r2SCAN+rVV10 run on 6H-lead(II) iodide finished: net moment = 0.0 μB per atom
r2SCAN run on ZnRu2Ti [No. 225] finished: volume = 14 Å³ per atom
r2SCAN run on thorium monotelluride [No. 187] finished: spin polarisation of the current, negative for the minority spin = 0.0 %
r2SCAN+rVV10 run on BiLaLiSb [No. 129] finished: density = 7.23 g/cm³, energy above competing phases = -17 meV/atom, cohesive energy = 3.81 eV/atom, states at Fermi level = 0.25 per eV per atom